Computed values

compound; symmetry; case; theory; remark; result
AlB4N3P2; R3m; -; DFT (r2SCAN); -; hole mass (harmonic mean over directions) 0.376 m_e
calcium selenide CaSe3; Cmcm; -; HSE12s; -; hole mass (harmonic mean over directions) 0.356 m_e
indium tin antimonide InSnSb; P3m1; -; DFT (r2SCAN); -; density of states within about 0.4 eV of the Fermi level 0.356 states/eV per atom
In3P2As; C222; -; r²SCAN+D3(BJ)-ATM; doubtful: it includes the strain energy of another functional's geometry; formation energy -0.37 eV/atom
ordered Ga0.5Al0.5N; P4/nmm; -; PBEsol+D3; -; volume 8.9 Å³/atom
SeP2O6F2; P-3; -; r²SCAN+D3(BJ); -; calculated band gap 4.12 eV
ordered MgSe0.5Te0.5; I-42d; (100) in-plane biaxial strain of +1.5%, no out-of-plane cell relaxation; DFT (r2SCAN); -; "mean distance to the nearest neighbour 2.664 Å; shortest distance from Se to its first shell of neighbours 2.614 Å; longest distance from Se to its first shell of neighbours 2.616 Å"
Cu3AsSe3S; R3m; pressure: 1 GPa; DFT-PBEsol; -; density of states within about 0.2 eV of the Fermi level 0.388 states/eV per atom
strontium nickel silicide SrNiSi; P4/nmm; -; DFT (r2SCAN); -; volume 23.5 Å³/atom
calcium gold antimonide Ca2AuSb; P4/mmm; -; HISS+SOC; -; "density of states within about 0.2 eV of the Fermi level 0.239 states/eV per atom; mean Fermi velocity 7.770 10⁵ m/s"
palladium silver sulfide Pd5AgS; P4/mmm; in the unit cell of Pd5AgSe; HISS; doubtful; density of states within about 0.2 eV of the Fermi level 0.343 states/eV per atom
zinc indium tin nitride ZnIn2SnN4; I-4; -; MACE-MPA-0 (machine-learned potential); -; formation energy 0.03 eV/atom
titanium iridium germanide TiIrGe; P-6m2; -; SevenNet-l3i5 (machine-learned potential); -; "elastic constant C11 129.6 GPa; elastic constant C12 259.5 GPa; elastic constant C13 82.02 GPa; elastic constant C33 177.3 GPa; elastic constant C44 11.69 GPa"
SbNbO4; Cmc21; +1.6% isotropic strain within the (001) plane; DFT (r2SCAN); without LO-TO splitting; highest zone-center phonon frequency 873 cm-1
MgCd3Te3Se; Pm; -; MS1; -; formation energy -0.61 eV/atom
HfNi6Ga; P4/mmm; -; DFT-PBEsol; -; bulk modulus 205 GPa
ordered Mg0.6Zn0.4S; R3m; -; DFT-PBEsol; without LO-TO splitting; highest zone-center phonon frequency 406 cm-1
cesium magnesium silver sulfide CsMgAgS2; Cmme; -3% isotropic strain within the (010) plane; hybrid DFT (HSE06); -; lowest optical phonon at the zone centre (negative if imaginary) 28.72 cm⁻¹
BaSrAsBr; R3m; -; PBEsol+D3(BJ); -; volume 32.7 Å³/atom
potassium indium sulfide KInS; P21/m; +2% isotropic strain within the (001) plane; DFT-PBEsol; -; volume 29.6 Å³/atom
intermetallic NbPt2Al; P4/mmm; -; SevenNet-0 (machine-learned potential); -; volume 15.7 Å³/atom
YScCu2O2Se2; P4mm; -; DFT-PBEsol; -; volume 15.1 Å³/atom
sodium silver zirconium sulfide NaAg3ZrS4; P-43m; -; DFT (LDA); -; formation energy -0.82 eV/atom
intermetallic CsMg2Cd2Bi3; P4mm; -; PET-OMat-S (machine-learned potential); -; "shear modulus (Hill average) 6.37 GPa; Young's modulus (Hill average) 16.92 GPa; elastic constant C11 35.12 GPa; elastic constant C12 12.97 GPa; elastic constant C13 10.81 GPa; elastic constant C33 18.20 GPa"
rubidium mercury fluoride RbHgF; P4/nmm; in the unit cell of CsHgF; DFT-PBEsol; -; calculated smallest direct gap 1.758 eV
Y2VFeO2Se4; C2/m; -; DFT-PBEsol; -; "mean distance from V to its 2 nearest neighbours 1.919 Å; mean distance from Fe to its 2 nearest neighbours 2.381 Å"
intermetallic LaScCu2Ga2; P-3m1; pressure: 3 GPa; DFT (r2SCAN); -; "lattice constant a 4.268 Å; lattice constant c 7.094 Å; density 6.682 g/cm³; mean distance to the nearest neighbour 2.652 Å; mean distance from the La site to its 14 nearest neighbours 3.320 Å"
Lu2SbTe; P4/mmm; -; DFT (r2SCAN); -; bulk modulus 69 GPa
MgBeSi2P4; I-4; -; HSE12; doubtful: the cell and its end members may not have kept one structure; energy of mixing from MgSiP2 and BeSiP2 in the I-42d structure 56.28 meV/atom
cesium rubidium palladium telluride Cs3RbPd2Te4; C2; -; SevenNet-l3i5 (machine-learned potential); -; volume 39.1 Å³/atom
Sr2GaSi3; Pmm2; -; mBEEF; -; density of states within about 0.2 eV of the Fermi level 0.412 states/eV per atom
ScSnIO6; P312; -; DFT-PBEsol; -; "shear modulus (Hill average) 32.80 GPa; Young's modulus (Hill average) 87.69 GPa; elastic constant C11 180.0 GPa; elastic constant C12 113.5 GPa; elastic constant C13 52.25 GPa"